{"formula": "orthorhombic CaZrO₃(100)/tetragonal CuInSe₂(110), fit 2", "xc": "r²SCAN+rVV10", "work of separation [J/m²]": 1.10, "shortest distance across [Å]": 2.00, "interface dipole [eV]": -1.11}
{"formula": "rutile IrO₂(100) contact to orthorhombic Ag₃PS₄(100)", "xc": "r²SCAN+rVV10 with HSE06 band edges", "remark": "this method failed a lab check: a barrier's change between two metals on one substrate", "electron barrier [eV]": 0.896, "hole barrier [eV]": 1.40}
{"formula": "LaAlO₃(112̄0)–K(110) interface", "xc": "r²SCAN+rVV10", "spacing [Å]": 2.57}
{"formula": "Sr-terminated SrZrO₃(010)–Re(0001) interface", "xc": "r²SCAN+rVV10 with HSE06 band edges", "electron barrier [eV]": 1.68}
{"formula": "Si/Ge0.6875Si0.3125 heterojunction on Ge0.6875Si0.3125(001)", "xc": "HSE06+SOC", "electron barrier from the first layer into the second [eV]": 0.622, "hole barrier from the first layer into the second [eV]": -0.359, "calculated first layer's gap [eV]": 0.669, "calculated second layer's gap [eV]": 0.931}
{"formula": "orthorhombic TiSi(210) contact to cubic BaTe(100)", "xc": "r²SCAN+rVV10 with HSE06 band edges", "remark": "this method failed a lab check: a barrier's change between two metals on one substrate", "electron barrier [eV]": 0.785, "hole barrier [eV]": 1.26}
{"formula": "GaAs/Al₀.₁₂₅Ga₀.₈₇₅As₀.₅₆₂₅Sb₀.₄₃₇₅ heterojunction on GaAs(001)", "xc": "HSE06+SOC", "electron barrier from the first layer into the second [eV]": 0.234, "hole barrier from the first layer into the second [eV]": -0.534, "calculated first layer's gap [eV]": 1.30, "calculated second layer's gap [eV]": 1.00}
{"formula": "PrPd₂As₂", "sg": "I4/mmm", "xc": "PBEsol", "remark": "4f levels left out", "calculated band gap [eV]": 0.00}